Calculated properties

Task: estimate the r2SCAN result for Mn(H2PO2)2 (R-3).
Answer: average Bader charge of Mn 1.61 e, average Bader charge of H -0.57 e, average Bader charge of P 3.44 e and average Bader charge of O -1.55 e

Q: What does r2SCAN give for PrCd3P3 (P6_3/mmc)?
A: The average Bader charge of Pr is 1.77 e, the average Bader charge of Cd is 0.61 e and the average Bader charge of P is -1.20 e.

Task: estimate the r2SCAN result for V2Pd8Al (C2/m).
Answer: average Bader charge of V 1.19 e, average Bader charge of Pd -0.51 e and average Bader charge of Al 1.74 e

Task: estimate the r2SCAN result for Nb4InC2S (P-6m2).
Answer: average Bader charge of Nb 1.40 e, average Bader charge of In -0.55 e, average Bader charge of C -1.90 e and average Bader charge of S -1.26 e